First-principles data

Sn₃Zn₄O₁₀ [No. 2] by r2SCAN meta-GGA → theoretical electronic band gap 1.33 eV